{"compound": "Pd2Te3", "space_group": "R-3, no. 148", "method": "r2SCAN+SOC", "density of states within about 0.4 eV of the Fermi energy [states/eV per atom]": 0.501}
{"compound": "GaV2C MAX phase", "system": "point defect Mg_V, 1-in-16 replacement", "method": "r2SCAN meta-GGA", "density of states within about 0.4 eV of the Fermi energy [states/eV per atom]": 0.537}
{"compound": "Al7Ag4", "space_group": "P1, no. 1", "method": "HSE06 hybrid DFT", "density of states within about 0.4 eV of the Fermi energy [states/eV per atom]": 0.264}
{"compound": "NbCrCN", "space_group": "R3m, no. 160", "system": "point defect Sn_Nb, 1-in-7 replacement", "method": "WC", "density of states within about 0.4 eV of the Fermi energy [states/eV per atom]": 0.387, "degree of spin polarisation around E_F [%]": 18.03, "total spin magnetic moment of the cell [μB]": 14.6, "largest atomic spin magnetic moment [μB]": 2.398}